Calculated properties

* HfZrO₄ (HZO) [Pc], Ti–Y complex (TiHf–YZr), polar orthorhombic phase, Hf and Zr in alternate (001) planes, charge 0, spin 1/2, about C1 symmetry, nucleus: Zr with 7 O at 1.98 to 2.29 Å, 3.15 Å from the atom with the most spin: DD-PBE0 on HSE06 geometries (remark: not checked against measurements; a lower, rearranged state exists) quadrupole coupling eQVzz/h of ⁹¹Zr -39.0 MHz
* baddeleyite (zirconia), Pt dopant on a Zr site (PtZr), charge +2, spin 1, about C1 symmetry, nucleus: Zr with 7 O at 2.05 to 2.28 Å, 3.72 Å from the atom with the most spin: r2SCAN on HSE06 geometries (remark: not checked against measurements; a lower, rearranged state exists) quadrupole coupling eQVzz/h of ⁹¹Zr -19.0 MHz